{"formula": "HfPd2Pt", "sg": "No. 123", "xc": "rSCAN", "average DOS within approximately ±0.4 eV of the Fermi level [states/eV per atom]": 0.321}
{"formula": "Ga3Ge2O14SbSr3", "sg": "No. 150", "xc": "DFT (r2SCAN)", "formation energy [eV per atom]": -2.38}